Calculated properties

rev-vdW-DF2//r2SCAN+rVV10 run on a-WO3 with 4.1 OH/nm² (W native oxide model), reaction C5H13O3Si* + H2O → C5H14O3Si + OH* at a full inhibitor layer of trimethoxy(propyl)silane (bound by Si(nPr)(OMe)3 + H* → SiC5H13O2* + CH4O; 2.0 per nm²), 1.46 nm² cell (remark: r2SCAN+rVV10 missed its lab check on layers' densities and losses; one patch of a glass that a learned potential made) finished: reaction energy (from the separated reactants to the adsorbed products) = -0.11 eV, reaction energy (from the separated reactants to the separated products) = 0.87 eV, desorption energy of the gaseous product = 0.98 eV
transition-state theory on rev-vdW-DF2//r2SCAN+rVV10 run on bare W(110), reaction [C4H9S]* + Hf(MeCp)2Me(OMe) → Me* + [C4H9S]Hf(MeCp)2(OMe) (Hf(MeCp)2Me(OMe) = methoxo(methyl)bis(methylcyclopentadienyl)hafnium) at a full inhibitor layer of butanethiol (bound by BuSH → C4H9S* + ½ H2; 6.1 per nm²), less one molecule per cell,, 1.48 nm² cell, gas at 10 Pa (remark: not checked against measurements; from a constrained structure, not a true saddle; the final products' energy is unknown; the reference layer relaxed to a lower form; with estimated vibrations) finished: log10 of the net rate per site in s⁻¹, ignoring competing reactions (150 °C) = -62.4, log10 of the net rate per site in s⁻¹, ignoring competing reactions (250 °C) = -51.5, log10 of the net rate per site in s⁻¹, ignoring competing reactions (350 °C) = -44.0
transition-state theory on ωB97M-V//r2SCAN+rVV10 run on amorphous HfO2 with 6.7 OH per nm², reaction [C6H6N]* + HfCpCl3 → Cl* + [C6H6N]Hf(C5H5)Cl2 (HfCpCl3 = trichloro(cyclopentadienyl)hafnium) at a full inhibitor layer of aniline (bound by aniline + OH* → C6H6N* + H2O; 4.2 per nm²), less one molecule per cell,, 1.19 nm² cell, gas at 10 Pa (remark: not checked against measurements; from a constrained structure, not a true saddle; one patch of a glass that a learned potential made; with estimated vibrations) finished: log10 of the net rate per site in s⁻¹, ignoring competing reactions (150 °C) = -0.4, log10 of the net rate per site in s⁻¹, ignoring competing reactions (250 °C) = -0.7, log10 of the net rate per site in s⁻¹, ignoring competing reactions (350 °C) = -0.9
transition-state theory on r2SCAN+rVV10 run on non-crystalline SiO2 with 4.1 surface OH groups per square nanometer, tetrakis(dimethylamido)hafnium adsorbed on a full inhibitor layer of octylphosphonic acid (bound by OctPO3H2 + OH* → PC8H18O3* + H2O; 4.1 per nm²), 1.45 nm² cell, gas at 10 Pa (remark: not checked against measurements; one patch of a glass that a learned potential made; the slab has a lower form; with estimated vibrations) finished: log10 of the equilibrium fractional coverage by the intact molecule, ignoring reactions (250 °C) = -8.4
rev-vdW-DF2//r2SCAN+rVV10 run on bare Cu(111), reaction Hf(MeCp)2Me2 → Hf(MeCp)2Me* + Me* (Hf(MeCp)2Me2 = dimethylbis(methylcyclopentadienyl)hafnium) at a full inhibitor layer of aniline (bound by aniline → C6H6N* + ½ H2; 5.4 per nm²), 1.48 nm² cell (remark: not checked against measurements; a surface atom is drawn up, over an unknown barrier) finished: reaction energy (from the separated reactants to the adsorbed products) = 1.92 eV
r2SCAN+rVV10 run on bare cubic TaN(100), distorted, reaction [C6H5N]H* + MoO2Cl2 → [C6H5N]MoO2Cl* + HCl at a full inhibitor layer of aniline (bound by aniline → C6H6N* + ½ H2; 3.9 per nm²), 1.54 nm² cell (remark: not checked against measurements; from a constrained structure, not a true saddle; its electronic state is in doubt; the adsorbed precursor is ionized, so this holds only at about one per cell; the ideal slab's distortion is peculiar to this cell) finished: activation barrier (from the adsorbed state) = 2.75 eV
r2SCAN+rVV10 run on bare Ru(0001) surface, reaction [C6H6N]* + Al(iBu)3 → iBu* + [C6H6N]Al(iBu)2* (Al(iBu)3 = triisobutylaluminium) at a full inhibitor layer of aniline (bound by aniline → C6H6N* + ½ H2; 1.9 per nm²), 1.57 nm² cell (remark: an unconfirmed saddle) finished: reacting Al-N distance at the transition state = 1.93 Å, reacting Al-C distance at the transition state = 2.32 Å, reacting C-Ru distance at the transition state = 2.31 Å
optB88-vdW//r2SCAN+rVV10 run on GaN(0001) surface terminated by OH on three quarters of the top Ga and by H2O on the remaining quarter, MoCl5 adsorbed, 1.05 nm² cell (remark: not checked against measurements; a lower, reacted state exists; includes a surface proton's move; the polar slab has an unscreened field; the slab has a lower form) finished: molecular adsorption energy (negative if bound) = -1.85 eV
r2SCAN+rVV10 run on bare TiN(100), reaction Ru(acac)2(CO)2 → C12H13O6Ru* + H* (by C-H scission, with the H going to the surface's N; Ru(acac)2(CO)2 = bis(acetylacetonato)dicarbonylruthenium) at a full inhibitor layer of aniline (bound by aniline → C6H6N* + ½ H2; 4.5 per nm²), less one molecule per cell,, 1.78 nm² cell (remark: an unconfirmed saddle) finished: reacting H-N distance at the transition state = 1.20 Å, reacting C-H distance at the transition state = 1.52 Å, reacting C-Ti distance at the transition state = 2.24 Å
transition-state theory on r2SCAN+rVV10 run on (110)-oriented Mo with a (2×1) superstructure of O in threefold hollows (one O per two surface Mo atoms), MoO2Cl2 adsorbed on a full inhibitor layer of aniline (bound by aniline → C6H6N* + ½ H2; 3.9 per nm²), 1.82 nm² cell (remark: not checked against measurements; with estimated vibrations) finished: log10 of the rate constant of molecular desorption in s⁻¹ (250 °C) = 12.4
rev-vdW-DF2//r2SCAN+rVV10 run on bare WC(0001), ending in W, reaction [C6H5N]H* + HfCl4 → [C6H5N]HfCl3* + HCl at a full inhibitor layer of aniline (bound by aniline → C6H6N* + ½ H2; 3.4 per nm²), 0.88 nm² cell (remark: not checked against measurements; from a constrained structure, not a true saddle; the layer has a lower form; the products lie above the transition state) finished: transition-state energy (relative to the separated reactants) = 0.42 eV
ωB97M-V//r2SCAN+rVV10 run on β-Si3N4(0001) with 6.0 OH and 6.0 NH per nm², carrying the product of O-H* + Mo(PhEt)2 → O-Mo(PhEt)(PhEt·H)*, reaction Mo(PhEt)(PhEt·H)* + H2 → MoH(PhEt)* + PhEt·H2, 1.50 nm² cell (remark: not checked against measurements; the reference surface relaxed to a lower form; the slab has a lower form; the surface rearranged as it relaxed) finished: reaction energy (from the separated reactants to the adsorbed products) = 0.82 eV, reaction energy (from the separated reactants to the separated products) = 0.92 eV, desorption energy of the gaseous product = 0.10 eV